Calculated properties

r2SCAN predicts that tetragonal UGeS (P4/nmm) has a U 6d partial density of states at the Fermi level per eV per U atom of 0.17, a U 5f partial density of states at the Fermi level per eV per U atom of 2.21, a Ge 4s partial density of states at the Fermi level per eV per Ge atom of 0.038, a Ge 4p partial density of states at the Fermi level per eV per Ge atom of 0.20 and a S 3p partial density of states at the Fermi level per eV per S atom of 0.076.